Calculated properties

| Compound | Case | Method | Remark | C_Q(²H) [MHz] | EFG tensor asymmetry |
|---|---|---|---|---|---|
| non-crystalline Ga-Zn oxide of metal composition Ga:Zn = 5:1 | H atom (of a hydroxyl; nearest O at 0.981 and 1.89 Å; its O has Ga at 2.03 Å (which has 4 O), Ga at 2.10 Å (5 O), Zn at 2.36 Å (5 O)) at interstitial H (charge +1; as a hydroxyl; nearest metals Ga at 2.4 Å, Ga at 2.4 Å, Ga at 2.5 Å, Ga at 2.9 Å and Zn at 3.1 Å) | LAK on r²SCAN geometries | such values missed their lab check, which had only other elements; a learned potential made the glass | 0.246 | 0.12 |
| a-InGaZnO (In:Ga:Zn = 1:1:2) | H atom (neighbours Zn at 1.67 Å (which has 3 O), In at 2.04 Å (5 O), In at 2.40 Å (5 O); nearest O at 2.69 and 2.75 Å) at an O vacancy holding one H (charge +1; as H on metal; the missing O was bonded to 2 In and 2 Zn; nearest metals Zn at 1.7 Å, In at 2.2 Å, In at 2.5 Å, Zn at 2.7 Å and Ga at 3.2 Å) | HSE06 on r²SCAN geometries | such values missed their lab check, which had only other elements; a learned potential made the glass | 0.045 | 0.23 |
| non-crystalline In-Ga oxide of metal composition In:Ga = 1:2 | H atom (of a hydroxyl; nearest O at 0.979 and 1.85 Å; its O has In at 2.17 Å (which has 5 O), In at 2.19 Å (6 O)) at an O vacancy holding two H (charge +2; as one H on metal and a hydroxyl; the missing O was bonded to 2 Ga; nearest metals Ga at 1.8 Å, Ga at 2.0 Å, Ga at 2.7 Å, In at 3.3 Å and In at 3.5 Å) | LAK on r²SCAN geometries | such values missed their lab check, which had only other elements; a learned potential made the glass | 0.250 | 0.07 |
| amorphous In-Ga-Zn oxide (In:Ga:Zn = 5:1:3) | H atom (neighbours In at 1.95 Å (which has 5 O), In at 2.05 Å (5 O), In at 2.19 Å (5 O); nearest O at 2.69 and 2.87 Å) at an O vacancy holding one H (charge +1; as H on metal; the missing O was bonded to 4 In; nearest metals In at 2.0 Å, In at 2.0 Å, In at 2.3 Å, In at 3.6 Å and In at 3.6 Å) | LAK on r²SCAN geometries | such values missed their lab check, which had only other elements; a learned potential made the glass; the sign means little, as η is near 1 | -0.034 | 0.98 |
| a-InGaZnO (In:Ga:Zn = 3:2:1) | H atom (neighbours In at 1.89 Å (which has 4 O), In at 2.15 Å (5 O), In at 2.32 Å (5 O), In at 2.44 Å (5 O); nearest O at 2.56 and 2.60 Å) at an O vacancy holding one H (charge +1; as H on metal; the missing O was bonded to 4 In; nearest metals In at 2.0 Å, In at 2.2 Å, In at 2.2 Å, In at 2.3 Å and Ga at 3.3 Å) | DFT (r2SCAN) | such values missed their lab check, which had only other elements; a learned potential made the glass | 0.037 | 0.22 |
| non-crystalline Ga-Zn oxide of metal composition Ga:Zn = 2:1 | H atom (neighbours Ga at 1.55 Å (which has 3 O); nearest O at 2.48 and 2.62 Å) at an O vacancy holding two H (charge 0; as two H on metals; the missing O was bonded to 2 Ga and 1 Zn; nearest metals Ga at 1.7 Å, Ga at 1.9 Å, Zn at 2.0 Å, Zn at 3.0 Å and Ga at 3.1 Å) | DFT (r2SCAN) | such values missed their lab check, which had only other elements; a learned potential made the glass | 0.076 | 0.18 |
| non-crystalline Ga-Zn oxide of metal composition Ga:Zn = 1:1 | H atom (neighbours Zn at 1.63 Å (which has 3 O), Zn at 1.74 Å (3 O); nearest O at 2.55 and 2.71 Å) at an O vacancy holding one H (charge -1; as H on metal; the missing O was bonded to 1 Ga and 3 Zn; nearest metals Zn at 1.7 Å, Zn at 1.9 Å, Ga at 2.2 Å, Zn at 2.6 Å and Ga at 3.2 Å) | LAK on r²SCAN geometries | such values missed their lab check, which had only other elements; a learned potential made the glass; metals trap two of the electrons | 0.077 | 0.17 |
| non-crystalline In-Zn oxide of metal composition In:Zn = 2:1 | H atom (neighbours In at 1.87 Å (which has 5 O), In at 2.31 Å (4 O); nearest O at 2.59 and 2.67 Å) at an O vacancy holding two H (charge 0; as two H on metals; the missing O was bonded to 3 In and 1 Zn; nearest metals In at 2.0 Å, In at 2.1 Å, In at 2.4 Å, Zn at 2.7 Å and In at 3.3 Å) | LAK on r²SCAN geometries | such values missed their lab check, which had only other elements; a learned potential made the glass | 0.036 | 0.25 |
| non-crystalline In-Ga oxide of metal composition In:Ga = 1:1 | H atom (of a hydroxyl; nearest O at 0.977 and 2.13 Å; its O has Ga at 2.06 Å (which has 5 O), In at 2.24 Å (4 O), In at 2.30 Å (5 O)) at interstitial H (charge -1; as a hydroxyl; nearest metals Ga at 2.6 Å, In at 2.7 Å, In at 2.9 Å, In at 2.9 Å and Ga at 2.9 Å) | DFT (r2SCAN) | such values missed their lab check, which had only other elements; a learned potential made the glass; metals trap two of the electrons, and in HSE06 such forms are almost never as stable as charge +1 | 0.261 | 0.03 |
| a-InGaZnO (In:Ga:Zn = 1:3:6) | H atom (neighbours Zn at 1.69 Å (which has 3 O), Zn at 1.72 Å (2 O); nearest O at 2.60 and 2.63 Å) at an O vacancy holding one H (charge -1; as H on metal; the missing O was bonded to 1 Ga and 3 Zn; nearest metals Zn at 1.5 Å, Ga at 1.7 Å, Zn at 2.0 Å, Zn at 2.3 Å and Ga at 3.5 Å) | LAK on r²SCAN geometries | such values missed their lab check, which had only other elements; a learned potential made the glass; metals trap two of the electrons, and in HSE06 such forms are almost never as stable as charge +1 | 0.054 | 0.33 |
| a-InGaZnO (In:Ga:Zn = 10:1:1) | H atom (neighbours In at 1.74 Å (which has 4 O); nearest O at 2.74 and 2.76 Å) at an O vacancy holding one H (charge -1; as H on metal; the missing O was bonded to 4 In; nearest metals In at 2.0 Å, In at 2.0 Å, In at 2.5 Å, In at 2.5 Å and Zn at 3.4 Å) | HSE06 on r²SCAN geometries | such values missed their lab check, which had only other elements; a learned potential made the glass; it may ionize in a larger cell; metals trap two of the electrons, and in HSE06 such forms are almost never as stable as charge +1 | 0.059 | 0.07 |
| amorphous InGaZnO4 (a-InGaZnO4) | H atom (neighbours Zn at 1.61 Å (which has 2 O), Zn at 1.65 Å (3 O); nearest O at 2.50 and 2.52 Å) at an O vacancy holding one H (charge -1; as H on metal; the missing O was bonded to 2 In and 2 Zn; nearest metals Zn at 1.8 Å, Zn at 2.0 Å, In at 2.1 Å, In at 2.6 Å and Zn at 3.8 Å) | LAK on r²SCAN geometries | such values missed their lab check, which had only other elements; a learned potential made the glass; it may ionize in a larger cell; metals trap two of the electrons, and in HSE06 such forms are almost never as stable as charge +1 | 0.094 | 0.11 |
| non-crystalline In-Zn oxide of metal composition In:Zn = 1:2 | H atom (neighbours Zn at 1.65 Å (which has 4 O), Zn at 1.81 Å (4 O); nearest O at 2.42 and 2.65 Å) at interstitial H (charge -1; as H on metal; nearest metals Zn at 1.7 Å, Zn at 1.8 Å, In at 2.9 Å, Zn at 3.0 Å and Zn at 3.2 Å) | DFT (r2SCAN) | such values missed their lab check, which had only other elements; a learned potential made the glass; usually not the lowest form at this charge | 0.052 | 0.38 |
| non-crystalline In-Ga oxide of metal composition In:Ga = 1:5 | H atom (neighbours Ga at 1.66 Å (which has 4 O), Ga at 2.07 Å (5 O); nearest O at 2.46 and 2.68 Å) at an O vacancy holding two H (charge 0; as two H on metals; the missing O was bonded to 3 Ga; nearest metals Ga at 2.0 Å, Ga at 2.1 Å, Ga at 2.5 Å, Ga at 3.4 Å and In at 3.5 Å) | DFT (r2SCAN) | such values missed their lab check, which had only other elements; a learned potential made the glass | 0.049 | 0.48 |
| amorphous Ga-Zn oxide (Ga:Zn = 1:5) | H atom (of a hydroxyl; nearest O at 0.975 and 2.21 Å; its O has Zn at 2.02 Å (which has 4 O), Zn at 2.06 Å (5 O), Zn at 2.06 Å (4 O)) at interstitial H (charge +1; as a hydroxyl; nearest metals Zn at 2.4 Å, Zn at 2.4 Å, Zn at 2.5 Å, Zn at 2.6 Å and Zn at 2.8 Å) | LAK on r²SCAN geometries | such values missed their lab check, which had only other elements; a learned potential made the glass; includes a lasting rearrangement of the glass | 0.272 | 0.02 |
| non-crystalline In-Zn oxide of metal composition In:Zn = 5:1 | H atom (of a hydroxyl; nearest O at 0.994 and 1.79 Å; its O has Zn at 2.07 Å (which has 4 O), In at 2.14 Å (5 O)) at interstitial H (charge -1; as a hydroxyl; nearest metals Zn at 2.5 Å, In at 2.6 Å, In at 2.9 Å, In at 2.9 Å and In at 3.0 Å) | DFT (r2SCAN) | such values missed their lab check, which had only other elements; a learned potential made the glass; it may ionize in a larger cell; metals trap two of the electrons, and in HSE06 such forms are almost never as stable as charge +1 | 0.210 | 0.08 |
| a-InGaZnO (In:Ga:Zn = 4:1:1) | H atom (neighbours In at 1.85 Å (which has 4 O), In at 1.99 Å (4 O), In at 2.35 Å (4 O); nearest O at 2.44 and 2.61 Å) at an O vacancy with one H 2.5 Å away (charge -1; as H on metal; the missing O was bonded to 4 In; the metals nearest to the vacant site are In at 1.9 Å, In at 2.0 Å, In at 2.0 Å, In at 2.4 Å and In at 3.7 Å) | DFT (r2SCAN) | such values missed their lab check, which had only other elements; a learned potential made the glass; the structure isn't a minimum in HSE06; it may ionize in a larger cell; metals trap two of the electrons, and in HSE06 such forms are almost never as stable as charge +1; includes a lasting rearrangement of the glass | 0.058 | 0.37 |
| a-InGaZnO (In:Ga:Zn = 2:3:1) | H atom (neighbours Ga at 1.67 Å (which has 4 O), In at 1.88 Å (4 O); nearest O at 2.36 and 2.43 Å) at interstitial H (charge -1; as H on metal; nearest metals Ga at 1.7 Å, In at 1.9 Å, Ga at 2.8 Å, Ga at 3.0 Å and Ga at 3.0 Å) | DFT (r2SCAN) | such values missed their lab check, which had only other elements; a learned potential made the glass; usually not the lowest form at this charge | 0.069 | 0.33 |
| amorphous In-Zn oxide (In:Zn = 1:5) | H atom (neighbours Zn at 1.71 Å (which has 4 O), In at 1.90 Å (4 O); nearest O at 2.39 and 2.54 Å) at interstitial H (charge -1; as H on metal; nearest metals Zn at 1.7 Å, In at 1.9 Å, In at 2.8 Å, Zn at 2.8 Å and Zn at 2.9 Å) | DFT (r2SCAN) | such values missed their lab check, which had only other elements; a learned potential made the glass; usually not the lowest form at this charge | 0.057 | 0.23 |
| a-InGaZnO (In:Ga:Zn = 2:1:3) | H atom (neighbours Zn at 1.81 Å (which has 3 O), In at 1.88 Å (3 O); nearest O at 2.78 and 2.86 Å) at an O vacancy holding one H (charge +1; as H on metal; the missing O was bonded to 2 In and 2 Zn; nearest metals Zn at 2.0 Å, In at 2.1 Å, In at 2.4 Å, Zn at 2.5 Å and Zn at 3.5 Å) | DFT (r2SCAN) | such values missed their lab check, which had only other elements; a learned potential made the glass | 0.036 | 0.73 |
| non-crystalline In-Ga oxide of metal composition In:Ga = 3:1 | H atom (neighbours In at 1.81 Å (which has 5 O), In at 1.92 Å (5 O); nearest O at 2.60 and 2.61 Å; H at 2.06 Å) at an O vacancy holding two H (charge 0; as two H on metals; the missing O was bonded to 4 In; nearest metals In at 2.2 Å, In at 2.2 Å, In at 2.2 Å, In at 2.4 Å and In at 3.7 Å) | LAK on r²SCAN geometries | such values missed their lab check, which had only other elements; a learned potential made the glass | 0.057 | 0.51 |
| a-InGaZnO (In:Ga:Zn = 1:2:1) | H atom (neighbours Ga at 1.62 Å (which has 4 O), Zn at 2.05 Å (4 O); nearest O at 2.63 and 2.72 Å) at an O vacancy holding two H (charge 0; as two H on metals; the missing O was bonded to 2 Ga and 1 Zn; nearest metals Ga at 1.7 Å, Zn at 2.6 Å, Ga at 2.6 Å, Ga at 3.1 Å and Ga at 3.1 Å) | DFT (r2SCAN) | such values missed their lab check, which had only other elements; a learned potential made the glass; includes a lasting rearrangement of the glass | 0.057 | 0.29 |